With PET-OMat-S (machine-learned potential), we obtain for CuTi3N in P6_3/mmc a bulk modulus of 147 GPa.
With SevenNet-l3i5 (machine-learned potential), we obtain for NiCu2Ta4 in Cmmm an energy of formation of -0.04 eV/atom.
Calculations on LiAt in F-43m with PET-MAD-S 1.6 (machine-learned potential) yield an energy of formation of -1.28 eV/atom.
With r2SCAN meta-GGA, we obtain for Ti2NbC2N in P3m1 a density of 6.064 g/cm³, a mean distance to the nearest neighbour of 2.153 Å, a lattice constant a of 3.085 Å, a lattice constant c of 7.533 Å and a mean distance from the Nb site to its 6 nearest neighbours of 2.203 Å.
With r2SCAN meta-GGA, we obtain for Y2LiSb4 in P-4m2 a phonon-limited resistivity at 300 K of 24.7 μΩ cm.
Calculations on GaS in R-3m with r²SCAN+D3(BJ) yield a lowest optical phonon at the zone centre (negative if imaginary) of 75.91 cm⁻¹.
Calculations on SrPd2Sn2 in C2/m with HSEsol yield a theoretical band gap of 0.00 eV.
Calculations on Nb2Ti in Cmmm with BEEF-vdW yield a density of states within about 0.2 eV of the Fermi level of 1.695 states/eV per atom.
Calculations on CaGa2Bi2O7 in R32 with r2SCAN meta-GGA yield a volume of 16.2 Å³/atom.
With r²SCAN+D3(BJ)-ATM, we obtain for RbMg4SbBi2 in P4/mmm a hole mass (harmonic mean over directions) of 0.468 m_e.
With PET-MAD-S 1.6 (machine-learned potential), we obtain for YScAl2N4 in P2/m (+3.6% biaxial strain in the (001) plane) an energy relative to the unstrained cell of 41.41 meV/atom and a mean in-plane stress, positive in tension of 16.34 GPa.
With DFT-LDA, we obtain for Zn4RbP2As in P4/mmm a volume of 20.0 Å³/atom.